Computed values

Q: What does TASK on r2SCAN geometries give for GaAlAs2 (P-4m2) with Mg on 6.25% of the Ga sites (6.8×10²⁰ cm⁻³) (ordered alloy, periodic array of neutral dopants, at the undoped r2SCAN lattice, no spin-orbit coupling) (remark: the same calculation in HSE06 missed its lab check)?
A: The optical effective mass along c (undoped host with as many holes in rigid bands) is 0.475 m_e and the optical effective mass perpendicular to c (undoped host with as many holes in rigid bands) is 0.480 m_e.

Task: estimate the TASK on r2SCAN geometries result for GaAlAs2 (P-4m2) with Cd on 3.12% of the Al sites (3.4×10²⁰ cm⁻³) (ordered alloy, periodic array of neutral dopants, at the undoped r2SCAN lattice, no spin-orbit coupling) (remark: the same calculation in HSE06 missed its lab check).
Answer: optical effective mass along c (undoped host with as many holes in rigid bands) 0.460 m_e and optical effective mass perpendicular to c (undoped host with as many holes in rigid bands) 0.466 m_e

Task: estimate the r2SCAN result for I-substituted InGaZnO4 (R3m, 2.78% of the O sublattice, 1.4×10²¹ cm⁻³) (layered host with Ga and Zn in separate planes, neutral periodic dopants, site surrounded by 1 Ga and 3 Zn, undoped r2SCAN lattice kept, no SOC) (remark: the same calculation in HSE06 missed its lab check).
Answer: optical effective mass along c (undoped host with as many electrons in rigid bands) 0.519 m_e and optical effective mass perpendicular to c (undoped host with as many electrons in rigid bands) 0.444 m_e

Q: What does TASK on r2SCAN geometries give for InGaZnO4 (space group R3m) with 4% Ge substitution on the Ga sublattice (4.9×10²⁰ cm⁻³) (Ga and Zn on separate crystal planes, periodically arranged neutral dopants, cell fixed to the undoped r2SCAN one, spin-orbit interaction omitted) (remark: the same calculation in HSE06 missed its lab check)?
A: The optical effective mass along c (undoped host with as many electrons in rigid bands) is 0.376 m_e and the optical effective mass perpendicular to c (undoped host with as many electrons in rigid bands) is 0.366 m_e.

Q: What does HSE06 on r2SCAN geometries give for InAlP2 (P-4m2) with Cd on 12.5% of the Al sites (1.4×10²¹ cm⁻³) (ordered alloy, periodic array of neutral dopants, at the undoped r2SCAN lattice, no spin-orbit coupling) (remark: this method missed its lab check)?
A: The optical effective mass along c (undoped host with as many holes in rigid bands) is 0.690 m_e and the optical effective mass perpendicular to c (undoped host with as many holes in rigid bands) is 0.656 m_e.

Q: What does LAK on r2SCAN geometries give for Zn-doped GaAlAs2 (P-4m2, 6.25% of Ga sites substituted, 6.8×10²⁰ cm⁻³) (long-range-ordered alloy, regularly spaced neutral dopants, constrained to the pristine r2SCAN cell, no SO coupling) (remark: the same calculation in HSE06 missed its lab check)?
A: The optical effective mass along c (undoped host with as many holes in rigid bands) is 0.498 m_e and the optical effective mass perpendicular to c (undoped host with as many holes in rigid bands) is 0.499 m_e.

Q: What does r2SCAN give for GaAlAs2 (P-4m2) with C on 6.25% of the As sites (1.4×10²¹ cm⁻³) (ordered alloy, periodic array of neutral dopants, at the undoped r2SCAN lattice, no spin-orbit coupling) (remark: the same calculation in HSE06 missed its lab check)?
A: The optical effective mass along c (undoped host with as many holes in rigid bands) is 0.510 m_e and the optical effective mass perpendicular to c (undoped host with as many holes in rigid bands) is 0.510 m_e.

Q: What does r2SCAN give for α-Ga2O3 (R-3c) with 1.56 at.% of the Ga sublattice occupied by Nb (6.5×10^20 cm^-3) (periodic dopants in the neutral charge state, lattice vectors of the r2SCAN-relaxed undoped host, spin-orbit effects omitted) (remark: the same calculation in HSE06 missed its lab check; dopant states pin the Fermi level, so the carrier count is an estimate)?
A: The optical effective mass along c (undoped host with as many electrons in rigid bands) is 0.307 m_e and the optical effective mass perpendicular to c (undoped host with as many electrons in rigid bands) is 0.298 m_e.

Q: What does TASK on r2SCAN geometries give for Zn-site-doped ZnO (P63mc, [Mo]/([Mo]+[Zn]) = 6.25%, N_Mo = 2.6×10²¹ cm⁻³) (periodic neutral doping, host r2SCAN lattice, single mirror plane at the site, without spin-orbit coupling) (remark: the same calculation in HSE06 missed its lab check; another form is close in energy, and other methods may prefer it; dopant states pin the Fermi level, so the carrier count is an estimate)?
A: The optical effective mass along c (undoped host with as many electrons in rigid bands) is 0.508 m_e and the optical effective mass perpendicular to c (undoped host with as many electrons in rigid bands) is 0.530 m_e.

Task: estimate the TASK on r2SCAN geometries result for Ga-doped wurtzite CdS (P6₃mc) with Ga on 1.39% of the Cd sites (2.8×10²⁰ cm⁻³) (regular array of uncharged dopant atoms, r2SCAN+rVV10-optimized cell of the undoped host, spin-orbit effects omitted) (remark: the same calculation in HSE06 missed its lab check).
Answer: optical effective mass along c (undoped host with as many electrons in rigid bands) 0.306 m_e and optical effective mass perpendicular to c (undoped host with as many electrons in rigid bands) 0.346 m_e

Task: estimate the r2SCAN result for GaAlAs2 (P-4m2) containing 1.4×10²¹ Te atoms/cm³ in place of 6.25% of the As atoms (long-range-ordered alloy, regularly spaced neutral dopants, constrained to the pristine r2SCAN cell, no SO coupling) (remark: the same calculation in HSE06 missed its lab check).
Answer: optical effective mass along c (undoped host with as many electrons in rigid bands) 0.409 m_e and optical effective mass perpendicular to c (undoped host with as many electrons in rigid bands) 0.348 m_e

Q: What does LAK on r2SCAN geometries give for Zn2SnO4 (P4122) with Si at 1.5×10²¹ cm⁻³ on 6.25% of Zn sites (ordered neutral dopants, site CN = 4 (O neighbors), undoped-host lattice (r2SCAN), site sym. 2, w/o SOC) (remark: the same calculation in HSE06 missed its lab check; another form is close in energy, and other methods may prefer it)?
A: The optical effective mass along c (undoped host with as many electrons in rigid bands) is 0.566 m_e and the optical effective mass perpendicular to c (undoped host with as many electrons in rigid bands) is 0.579 m_e.

Q: What does TASK on r2SCAN geometries give for Si3Ge (P-4m2) with Bi on 3.12% of the Ge sites (3.8×10²⁰ cm⁻³) (ordered alloy, periodic array of neutral dopants, at the undoped r2SCAN lattice, no spin-orbit coupling) (remark: the same calculation in HSE06 missed its lab check)?
A: The optical effective mass along c (undoped host with as many electrons in rigid bands) is 0.345 m_e and the optical effective mass perpendicular to c (undoped host with as many electrons in rigid bands) is 0.496 m_e.

Q: What does LAK on r2SCAN geometries give for chlorine-doped anatase TiO2 (I41/amd), 0.781% O-site substitution, 4.6×10²⁰ cm⁻³ (periodic neutral doping, host r2SCAN lattice, single mirror plane at the site, without spin-orbit coupling) (remark: the same calculation in HSE06 missed its lab check; another form is close in energy, and other methods may prefer it)?
A: The optical effective mass along c (undoped host with as many electrons in rigid bands) is 5.13 m_e and the optical effective mass perpendicular to c (undoped host with as many electrons in rigid bands) is 0.563 m_e.

Task: estimate the TASK on r2SCAN geometries result for InGaZnO4 (space group R3m) with 4% Ti substitution on the Zn sublattice (4.9×10²⁰ cm⁻³) (Ga and Zn on separate crystal planes, periodically arranged neutral dopants, cell fixed to the undoped r2SCAN one, spin-orbit interaction omitted) (remark: the same calculation in HSE06 missed its lab check).
Answer: optical effective mass along c (undoped host with as many electrons in rigid bands) 0.444 m_e and optical effective mass perpendicular to c (undoped host with as many electrons in rigid bands) 0.415 m_e

Q: What does TASK on r2SCAN+rVV10 geometries give for Sb-doped 2H-MoSe2 (P63/mmc) with 2.08% of Se sites substituted (6.7×10²⁰ cm⁻³) (neutral dopants periodically arranged in the layered bulk, cell fixed to the undoped r2SCAN+rVV10 one, spin-orbit interaction omitted) (remark: the same calculation in HSE06 missed its lab check)?
A: The optical effective mass along c (undoped host with as many holes in rigid bands) is 1.22 m_e and the optical effective mass perpendicular to c (undoped host with as many holes in rigid bands) is 0.854 m_e.

Q: What does HSE06 on r2SCAN geometries give for InAlP2 (P-4m2) containing 1.4×10²¹ Sn atoms/cm³ in place of 12.5% of the In atoms (long-range-ordered alloy, regularly spaced neutral dopants, constrained to the pristine r2SCAN cell, no SO coupling) (remark: this method missed its lab check)?
A: The optical effective mass along c (undoped host with as many electrons in rigid bands) is 0.365 m_e and the optical effective mass perpendicular to c (undoped host with as many electrons in rigid bands) is 0.487 m_e.

Task: estimate the TASK on r2SCAN geometries result for InAlP2 (P-4m2) with S replacing 6.25% of the P atoms, i.e. 1.4×10²¹ S atoms per cm³ (long-range-ordered alloy, regularly spaced neutral dopants, constrained to the pristine r2SCAN cell, no SO coupling) (remark: the same calculation in HSE06 missed its lab check).
Answer: optical effective mass along c (undoped host with as many electrons in rigid bands) 0.381 m_e and optical effective mass perpendicular to c (undoped host with as many electrons in rigid bands) 0.504 m_e

Q: What does TASK on r2SCAN geometries give for Mg-doped GaAlAs2 (P-4m2, 3.12% of Al sites substituted, 3.4×10²⁰ cm⁻³) (long-range-ordered alloy, regularly spaced neutral dopants, constrained to the pristine r2SCAN cell, no SO coupling) (remark: the same calculation in HSE06 missed its lab check)?
A: The optical effective mass along c (undoped host with as many holes in rigid bands) is 0.460 m_e and the optical effective mass perpendicular to c (undoped host with as many holes in rigid bands) is 0.466 m_e.

Q: What does r2SCAN give for InAlP2 (P-4m2) with Te on 1.56% of the P sites (3.4×10²⁰ cm⁻³) (ordered alloy, periodic array of neutral dopants, at the undoped r2SCAN lattice, no spin-orbit coupling) (remark: the same calculation in HSE06 missed its lab check)?
A: The optical effective mass along c (undoped host with as many electrons in rigid bands) is 0.318 m_e and the optical effective mass perpendicular to c (undoped host with as many electrons in rigid bands) is 0.517 m_e.